{"compound": "NiAg₇", "space_group": "I4/mmm, tetragonal", "method": "PBEsol", "elastic constant C33 [GPa]": 155.5, "elastic constant C44 [GPa]": 57.37, "Poisson's ratio (Hill average)": 0.363, "longitudinal speed of sound in a polycrystal [km/s]": 4.103, "transverse speed of sound in a polycrystal [km/s]": 1.903, "elastic Debye temperature [K]": 254.0}
{"compound": "NiWAs₂", "space_group": "P6₃/mmc, hexagonal", "system": "same cell size and shape as NiWP₂", "method": "PBEsol", "elastic constant C33 [GPa]": 498.5, "elastic constant C44 [GPa]": 225.6, "Poisson's ratio (Hill average)": 0.323, "longitudinal speed of sound in a polycrystal [km/s]": 6.301, "transverse speed of sound in a polycrystal [km/s]": 3.224, "elastic Debye temperature [K]": 454.9}
{"compound": "NaAlS2", "space_group": "P-3m1", "method": "PBEsol", "elastic constant C33 [GPa]": 117.6, "elastic constant C44 [GPa]": 28.95, "Poisson's ratio (Hill average)": 0.241, "longitudinal speed of sound in a polycrystal [km/s]": 6.612, "transverse speed of sound in a polycrystal [km/s]": 3.860, "elastic Debye temperature [K]": 487.8}
{"compound": "Na2SiMoN4", "space_group": "I-4", "system": "on the lattice of Na2GeMoN4", "method": "r2SCAN", "elastic constant C33 [GPa]": 111.9, "elastic constant C44 [GPa]": 60.55, "Poisson's ratio (Hill average)": 0.212, "longitudinal speed of sound in a polycrystal [km/s]": 6.365, "transverse speed of sound in a polycrystal [km/s]": 3.847, "elastic Debye temperature [K]": 523.6}
{"compound": "CS₂", "space_group": "P4₂/mnm, tetragonal", "method": "r2SCAN+D3(BJ)", "elastic constant C33 [GPa]": 8.52, "elastic constant C44 [GPa]": 3.49}
{"compound": "CsNbS₂", "space_group": "P6̄m2, hexagonal", "method": "HSE06", "elastic constant C33 [GPa]": 179.6, "elastic constant C44 [GPa]": 38.39, "Poisson's ratio (Hill average)": 0.237, "longitudinal speed of sound in a polycrystal [km/s]": 5.038, "transverse speed of sound in a polycrystal [km/s]": 2.957, "elastic Debye temperature [K]": 347.5}
{"compound": "Y₂CuO₄", "space_group": "I4/mmm, tetragonal", "method": "PBEsol", "elastic constant C33 [GPa]": 258.6, "elastic constant C44 [GPa]": 29.64, "Poisson's ratio (Hill average)": 0.320, "longitudinal speed of sound in a polycrystal [km/s]": 6.407, "transverse speed of sound in a polycrystal [km/s]": 3.296, "elastic Debye temperature [K]": 479.1}
{"compound": "KLuO₂", "space_group": "P6₃/mmc, hexagonal", "system": "10 GPa", "method": "r2SCAN", "elastic constant C33 [GPa]": 228.4, "elastic constant C44 [GPa]": 57.11, "Poisson's ratio (Hill average)": 0.276, "longitudinal speed of sound in a polycrystal [km/s]": 5.707, "transverse speed of sound in a polycrystal [km/s]": 3.175, "elastic Debye temperature [K]": 436.5}
{"compound": "Ti₆PdSe₂", "space_group": "P6̄2m, hexagonal", "method": "r2SCAN", "elastic constant C33 [GPa]": 213.1, "elastic constant C44 [GPa]": 74.10, "Poisson's ratio (Hill average)": 0.290, "longitudinal speed of sound in a polycrystal [km/s]": 6.104, "transverse speed of sound in a polycrystal [km/s]": 3.319, "elastic Debye temperature [K]": 435.5}
{"compound": "Ti5Au", "space_group": "P4/mmm", "method": "PBEsol", "elastic constant C33 [GPa]": 162.5, "elastic constant C44 [GPa]": 77.19, "Poisson's ratio (Hill average)": 0.330, "longitudinal speed of sound in a polycrystal [km/s]": 5.147, "transverse speed of sound in a polycrystal [km/s]": 2.592, "elastic Debye temperature [K]": 339.4}
{"compound": "TaPt₆Ge", "space_group": "P4/mmm, tetragonal", "method": "PBEsol", "elastic constant C33 [GPa]": 332.8, "elastic constant C44 [GPa]": 63.58, "Poisson's ratio (Hill average)": 0.369, "longitudinal speed of sound in a polycrystal [km/s]": 4.225, "transverse speed of sound in a polycrystal [km/s]": 1.925, "elastic Debye temperature [K]": 260.3}
{"compound": "NbZrInC", "space_group": "P3̄m1, trigonal", "method": "r2SCAN", "elastic constant C33 [GPa]": 257.1, "elastic constant C44 [GPa]": 95.96, "Poisson's ratio (Hill average)": 0.225, "longitudinal speed of sound in a polycrystal [km/s]": 6.039, "transverse speed of sound in a polycrystal [km/s]": 3.596, "elastic Debye temperature [K]": 460.4}
{"compound": "NbRu₅Al₄", "space_group": "P4/mmm, tetragonal", "method": "PBEsol", "elastic constant C33 [GPa]": 367.4, "elastic constant C44 [GPa]": 114.5, "Poisson's ratio (Hill average)": 0.284, "longitudinal speed of sound in a polycrystal [km/s]": 6.613, "transverse speed of sound in a polycrystal [km/s]": 3.633, "elastic Debye temperature [K]": 503.7}
{"compound": "Y4InGaN2", "space_group": "P-6m2", "method": "HSE06", "elastic constant C33 [GPa]": 177.1, "elastic constant C44 [GPa]": 60.52, "Poisson's ratio (Hill average)": 0.235, "longitudinal speed of sound in a polycrystal [km/s]": 5.490, "transverse speed of sound in a polycrystal [km/s]": 3.231, "elastic Debye temperature [K]": 389.9}
{"compound": "KLaHf₂O₆", "space_group": "P4/mmm, tetragonal", "method": "PBEsol", "elastic constant C33 [GPa]": 380.6, "elastic constant C44 [GPa]": 76.72, "Poisson's ratio (Hill average)": 0.270, "longitudinal speed of sound in a polycrystal [km/s]": 6.333, "transverse speed of sound in a polycrystal [km/s]": 3.555, "elastic Debye temperature [K]": 493.8}
{"compound": "MgSc₂SiSe₆", "space_group": "R3̄, rhombohedral", "method": "HSE06", "elastic constant C33 [GPa]": 111.9, "elastic constant C44 [GPa]": 26.30, "Poisson's ratio (Hill average)": 0.281, "longitudinal speed of sound in a polycrystal [km/s]": 4.461, "transverse speed of sound in a polycrystal [km/s]": 2.461, "elastic Debye temperature [K]": 288.5}
{"compound": "Sr₄Rh₂Au₂CN", "space_group": "I4/mmm, tetragonal", "method": "HSE06", "elastic constant C33 [GPa]": 274.4, "elastic constant C44 [GPa]": 20.66, "Poisson's ratio (Hill average)": 0.281, "longitudinal speed of sound in a polycrystal [km/s]": 3.984, "transverse speed of sound in a polycrystal [km/s]": 2.198, "elastic Debye temperature [K]": 258.3}
{"compound": "Ti3C2", "space_group": "P-3m1", "method": "HSE06", "elastic constant C33 [GPa]": 272.6, "elastic constant C44 [GPa]": 25.01, "Poisson's ratio (Hill average)": 0.357, "longitudinal speed of sound in a polycrystal [km/s]": 7.208, "transverse speed of sound in a polycrystal [km/s]": 3.396, "elastic Debye temperature [K]": 498.5}
{"compound": "Fe2RuB3", "space_group": "R32", "method": "PBEsol", "elastic constant C33 [GPa]": 677.4, "elastic constant C44 [GPa]": 196.3, "Poisson's ratio (Hill average)": 0.261, "longitudinal speed of sound in a polycrystal [km/s]": 8.406, "transverse speed of sound in a polycrystal [km/s]": 4.782, "elastic Debye temperature [K]": 770.8}
{"compound": "ScNi₂TaO₆", "space_group": "R3, rhombohedral", "method": "r2SCAN", "elastic constant C33 [GPa]": 284.5, "elastic constant C44 [GPa]": 88.90, "largest spin moment on one atom [μB]": 1.630, "Poisson's ratio (Hill average)": 0.314, "longitudinal speed of sound in a polycrystal [km/s]": 6.681, "transverse speed of sound in a polycrystal [km/s]": 3.477}
{"compound": "LiCuSe", "space_group": "P6₃/mmc, hexagonal", "method": "PBEsol", "elastic constant C33 [GPa]": 38.07, "elastic constant C44 [GPa]": 9.85, "Poisson's ratio (Hill average)": 0.348, "longitudinal speed of sound in a polycrystal [km/s]": 3.833, "transverse speed of sound in a polycrystal [km/s]": 1.851, "elastic Debye temperature [K]": 244.6}
{"compound": "Fr₃HBr₂", "space_group": "P3̄m1, trigonal", "method": "r2SCAN", "elastic constant C33 [GPa]": 14.80, "elastic constant C44 [GPa]": 8.71, "Poisson's ratio (Hill average)": 0.289, "longitudinal speed of sound in a polycrystal [km/s]": 1.814, "transverse speed of sound in a polycrystal [km/s]": 0.988, "elastic Debye temperature [K]": 91.41}
{"compound": "Ti₄InC₂O", "space_group": "P6̄m2, hexagonal", "method": "PBEsol", "elastic constant C33 [GPa]": 340.1, "elastic constant C44 [GPa]": 108.0, "Poisson's ratio (Hill average)": 0.213, "longitudinal speed of sound in a polycrystal [km/s]": 7.640, "transverse speed of sound in a polycrystal [km/s]": 4.615, "elastic Debye temperature [K]": 660.8}
{"compound": "Cu2InGaSe4", "space_group": "I-4", "method": "LDA", "elastic constant C33 [GPa]": 40.59, "elastic constant C44 [GPa]": 6.74, "Poisson's ratio (Hill average)": 0.331, "longitudinal speed of sound in a polycrystal [km/s]": 2.973, "transverse speed of sound in a polycrystal [km/s]": 1.496, "elastic Debye temperature [K]": 175.0}